1. CMgNRe (P6₃mc): a fit to the RPA's screening (on r²SCAN's bands) screening wavenumber 1.49 Å⁻¹
2. AlTe (P3̄m1): a fit to the RPA's screening (on r²SCAN's bands) screening wavenumber 1.13 Å⁻¹
3. Hg₂O₇Ta₂ pyrochlore: a fit to the RPA's screening (on r²SCAN's bands) screening wavenumber 1.38 Å⁻¹
4. MgSO4 (Pnma): a fit to the RPA's screening (on r²SCAN's bands) screening wavenumber 1.45 Å⁻¹
5. Mg7Be8InS16 (P1): a fit to the RPA's screening (on r²SCAN's bands) screening wavenumber 1.24 Å⁻¹
6. AgCsHfSe₃ (Cmcm): a fit to the RPA's screening (on r²SCAN's bands) screening wavenumber 1.23 Å⁻¹
7. HgZn6O7 (P21): a fit to the RPA's screening (on r²SCAN's bands) screening wavenumber 1.36 Å⁻¹
8. Al₂InO₆Sc (P3̄m1): a fit to the RPA's screening (on r²SCAN's bands) screening wavenumber 1.46 Å⁻¹